Cd2Zn2SnGeO8 (space group Pmm2) by PBEsol -> transverse elastic wave velocity in the polycrystal 2.529 km s⁻¹, θ_D from elastic constants 366.7 K
CsBrF6 (space group R-3), (11-20) surface, 4.0 Å film by PBE -> electron affinity χ 4.36 eV
In6Se3TeS2 (space group Cm) by PBE+D3 (remark: doubtful: it includes the strain energy of another functional's geometry) -> ΔH_f -0.52 eV per atom
(001) Ni2Cu3 surface (space group C2/m, monoclinic), 11.8 Å film by r2SCAN -> work function 4.52 eV
CdTe (space group P3m1, trigonal), neutral Cd-on-Te antisite defect, 36-atom cell by PBE0 (remark: doubtful: the step to a band edge, which was taken from another method's bands, may not hold here) -> computed maximum bandgap in the neighbourhood of the Fermi energy 0.997 eV, computed E_gap (HOMO-LUMO) 0.670 eV; vs experiment: undoped CdTe (F-43m): band gap 1.45 eV (bulk)
(110) RhCoAl2 surface (space group P4/mmm, tetragonal), 8.3 Å film by PBE -> average DOS within approximately ±0.2 eV of the Fermi level 0.503 states/eV per atom, near-E_F spin polarization -19.27 %, max. atomic spin moment m_s 0.473 μ_B
ordered CsI0.75Br0.25 (space group Im-3m, cubic) by PBE -> ρ 4.203 g/cm3, mean nearest-neighbour (NN) spacing 3.993 Å, a-axis length 9.221 Å, mean interatomic distance between bromine and its 8 nearest neighbouring atoms 3.993 Å, mean interatomic distance between iodine and its 8 nearest neighbouring atoms 3.993 Å
Os2P2NCl (space group Pc, monoclinic) by HSE06 -> computed band gap 0.93 eV